DFT results

r²SCAN run on monoclinic Ta3W2B5 (C2/c, monoclinic) finished: atomic volume = 10.8 Å³/atom